Computed values

When the etch step H(g) → H (on the site's neighbour Ge), with the surface's Ge-Ge parted (the first reaction of H• near the Ge-Ge back bond of (*Ge)2GeH2; once the site has reacted with 1 H2) on (2×1) Ge(100) with one hydrogen atom chemisorbed on each atom of the surface dimers (1.28 nm² surface cell) is calculated with r2SCAN+rVV10, the d(Ge–H) of the new bond in the product is 1.56 angstrom.